Calculated properties

Crystal & Symmetry & Case & Functional & Result \\
\hline
ZrNbW$_{4}$ & F$\bar{4}$3m & neutral Zr vacancy, 24-atom supercell, referenced to the pure elements & DFT (r2SCAN) & E$_{form}$ 5.67 eV \\
Mn$_{2}$CoRh$_{5}$Al$_{8}$ & I4/mmm & - & DFT (PBEsol) & magnetization M 0.21 μ_B/atom \\
NaYSSe & R3m & - & hybrid DFT (HSE06) & V/N 24.1 Å³ per atom \\
La$_{2}$Al$_{2}$Se & R$\bar{3}$m & - & SevenNet-0 (machine-learned potential) & frequency of the lowest Γ-point optical mode (negative values denote imaginary frequencies) 72.03 cm-1 \\
Ba$_{2}$Ru$_{7}$O$_{18}$ & P$\bar{1}$ & - & DFT (r2SCAN) & ΔH$_{f}$ -1.48 eV/atom \\
Mg$_{2}$Cd$_{2}$S$_{3}$Te & Cmmm & - & DFT (r2SCAN) & electronic DOS in a window of about ±0.4 eV centered on the Fermi energy 0.069 states/eV per atom \\
P2S3 & Pmn21 & sheet, 4 layers & PBEsol+D3(BJ) & conduction band minimum below the vacuum level 3.73 eV \\
Ti3Pd5 & P4/mmm & Cd substituting for Pd (next to 2 Pd and 8 Ti), 1 in 20 & hybrid DFT (HSE06) & ΔE$_{sub}$ 1.35 eV \\
V$_{6}$AlSn & Pm$\bar{3}$ & Si substitutional on Al, 1/4 substitution & PET-OMat-S (machine-learned potential) & ΔE$_{sub}$ -1.22 eV \\
BaSrAg$_{6}$In & P3m1 & - & DFT (r2SCAN) & electronic DOS in a window of about ±0.4 eV centered on the Fermi energy 0.395 states/eV per atom; ΔH$_{mix}$ relative to Sr$_{2}$Ag$_{6}$In (P$\bar{3}$m1) and Ba$_{2}$Ag$_{6}$In (P$\bar{3}$m1) 3.077 meV per atom \\
A15 V$_{3}$Co & - & Zn substitutional on vanadium, 1/24 substitution & DFT (PBEsol) & electronic DOS in a window of about ±0.4 eV centered on the Fermi energy 0.982 states/eV per atom \\
PdAuIn$_{4}$ & P4/mmm & (101) surface plane, 11.1 Å thick layer & vdW-DF3-opt2 & electronic DOS in a window of about ±0.2 eV centered on the Fermi energy 0.464 states/eV per atom \\